DFT results

inverse perovskite Ti3InN(100)/tetragonal Ni3P(110) interface / r²SCAN+rVV10 / ideal work of separation 3.69 J m⁻² / minimum interfacial distance 1.98 Å / work function difference (Ti3InN minus Ni3P) -1.17 eV
Im-3m Ta(110) on Fm-3m MgS(100), fit 2 / r²SCAN+rVV10 / minimum interfacial distance 2.67 Å / interface dipole barrier 2.80 eV
hexagonal Ti2InN(0001)/hexagonal SrP(10-10) interface / r²SCAN+rVV10 / minimum interfacial distance 2.54 Å / interface dipole barrier 2.53 eV
face-centered cubic Au(110)/orthorhombic perovskite CaMnO3(100) interface / r²SCAN+rVV10 / minimum interfacial distance 2.06 Å / interface dipole barrier -1.14 eV
CoGe2 (space group Cmce) / r²SCAN / B0 145 GPa
β-Zr2N2S(0001)/hexagonal ZnO(0001)A interface, coincidence cell 2 / r²SCAN+rVV10 / ideal work of separation 2.35 J m⁻² / minimum interfacial distance 1.97 Å / interface dipole barrier 1.72 eV
tetragonal CuAl2(101)/monoclinic Pt5Se4(001) interface / r²SCAN+rVV10 / ideal work of separation 1.82 J m⁻² / minimum interfacial distance 2.35 Å / work function difference (CuAl2 minus Pt5Se4) -0.729 eV
R-3c GaF3(10-14) on Pca21 HfO2(110), fit 3 / r²SCAN+rVV10 with HSE06 band edges / valence-band offset (GaF3 minus HfO2) -2.54 eV / conduction-band offset (GaF3 minus HfO2) -0.820 eV
cubic LaNi2(100)/hexagonal CdSe(11-20) Schottky contact / r²SCAN+rVV10 with HSE06 band edges (remark: this method failed a lab check: a barrier's change between two metals on one substrate) / n-type Schottky barrier -0.263 eV / p-type Schottky barrier 1.72 eV
B3 BeTe(110) covered by hexagonal InGaO3(11-20) / r²SCAN+rVV10 with HSE06 band edges / valence-band offset (InGaO3 minus BeTe) -3.40 eV / conduction-band offset (InGaO3 minus BeTe) -2.49 eV
Fm-3m SrO(100) on Pnma SrCaGe(001) / r²SCAN+rVV10 with HSE06 band edges / valence-band offset (SrO minus SrCaGe) -3.58 eV / conduction-band offset (SrO minus SrCaGe) 0.337 eV
bct In(001)/tetragonal Ca2ZnN2(001) interface / r²SCAN+rVV10 / minimum interfacial distance 2.50 Å / interface dipole barrier 2.44 eV
rhombohedral TlBiS2(10-14)/rhombohedral GeTe(11-20) interface / r²SCAN+rVV10 / ideal work of separation 0.496 J m⁻² / minimum interfacial distance 2.33 Å / interface dipole barrier -0.569 eV
Ba3As2O8 (space group R-3m) / r²SCAN / magnetic moment 0.00 μ_B/atom
Ru(0001) on an YAlO3(100) substrate / r²SCAN+rVV10 (remark: this method failed a lab check: a work of adhesion's change between two substrates) / ideal work of separation 1.59 J m⁻² / interfacial work of adhesion (bounded above by 2γ of the metal) 1.59 J m⁻² / contact angle 121 deg
cubic SnTe(110) covered by orthorhombic LaGaO3(001) / r²SCAN+rVV10 with HSE06 band edges / valence-band offset (LaGaO3 minus SnTe) -3.48 eV / conduction-band offset (LaGaO3 minus SnTe) 1.77 eV
cubic BaO(100) covered by rhombohedral Ba3As2O8(01-15), coincidence cell 2 / r²SCAN+rVV10 with HSE06 band edges / valence-band offset (Ba3As2O8 minus BaO) -2.76 eV / conduction-band offset (Ba3As2O8 minus BaO) 0.288 eV
Rh(001) on a Li2CO3(001) substrate / r²SCAN+rVV10 / equilibrium interfacial distance d0 2.44 Å
P-3m1 SrMg2As2(10-11) on Pnma CsPbBr3(010), fit 2 / r²SCAN+rVV10 with HSE06 band edges / valence-band offset (SrMg2As2 minus CsPbBr3) 0.903 eV / conduction-band offset (SrMg2As2 minus CsPbBr3) 1.09 eV
Rh2Si in contact with CdS(0001) / r²SCAN with HSE06 band edges (remark: this method failed a lab check: a barrier's change between two contacts on one III–V crystal; this method failed a lab check: a barrier's change between two nitrides or other such compounds on Si or Ge) / n-type Schottky barrier 0.447 eV / p-type Schottky barrier 1.72 eV
cubic KCl(100)/rhombohedral Bi2GeTe4(0001) interface / r²SCAN+rVV10 / ideal work of separation 0.184 J m⁻² / minimum interfacial distance 3.60 Å / interface dipole barrier -0.300 eV
β-AlIn0.25Ga0.75O3/β-Al0.25In0.5Ga1.25O3 on β-Al0.5In0.5GaO3(010) / a dielectric-dependent hybrid + spin-orbit coupling / conduction-band offset (β-Al0.25In0.5Ga1.25O3 minus β-AlIn0.25Ga0.75O3) -0.802 eV / calculated energy gap of β-AlIn0.25Ga0.75O3 5.53 eV / calculated energy gap of β-Al0.25In0.5Ga1.25O3 4.56 eV
Mg0.125Cd0.125Zn0.75O/Mg0.25Cd0.125Zn0.625O heterostructure, strained to ZnO (10−10) / HSE06 + spin-orbit coupling (remark: this method failed a lab check: barrier for holes) / valence-band offset (Mg0.125Cd0.125Zn0.75O minus Mg0.25Cd0.125Zn0.625O) 0.173 eV
tetragonal SrNb4O6(001)/tetragonal Sr3Ti2O7(001) interface / r²SCAN+rVV10 / minimum interfacial distance 2.23 Å / interface dipole barrier 1.65 eV
I4mm Pb2ZrTiO6(110) [perovskite (100)] on P21/c As2Se3(010) / r²SCAN+rVV10 / ideal work of separation 0.447 J m⁻² / minimum interfacial distance 2.83 Å / interface dipole barrier 0.341 eV
fcc Cu(100)/cubic CaO(100) interface / r²SCAN+rVV10 (remark: this method failed a lab check: work of separation) / ideal work of separation 0.797 J m⁻²
P63/mcm Hf5Ge3(10-10) on P4/nmm WO3(001) / r²SCAN+rVV10 (remark: this method failed a lab check: work of separation) / ideal work of separation 2.77 J m⁻²
cubic HfO2(111) covered by rhombohedral RbErO2(0001) / r²SCAN+rVV10 with HSE06 band edges (remark: 4f levels left out) / valence-band offset (RbErO2 minus HfO2) 4.20 eV / conduction-band offset (RbErO2 minus HfO2) 3.86 eV
CaGa2Sb2O7 (space group R32) / r²SCAN / formation energy -1.99 eV atom⁻¹
3C-Ag(100)/cubic HfPdSn(100) interface / r²SCAN+rVV10 / minimum interfacial distance 2.68 Å / interface dipole barrier 0.305 eV
Fm-3m TbAs(100) on Fm-3m SrS(100) / r²SCAN+rVV10 with HSE06 band edges (remark: this method failed a lab check: a barrier's change between two metals on one substrate; 4f levels left out) / n-type Schottky barrier 0.953 eV / p-type Schottky barrier 2.46 eV
P41212 SiO2(100) on Cmc21 BaMgF4(010) / r²SCAN+rVV10 with HSE06 band edges / valence-band offset (SiO2 minus BaMgF4) 0.0556 eV / conduction-band offset (SiO2 minus BaMgF4) -1.85 eV